Calculated properties

At the r2SCAN level, the (001) surface plane of Au₅Ag₆Cu (space group Immm) (18.1 Å thick layer) shows a surface energy per unit area of 1.0 J/m2.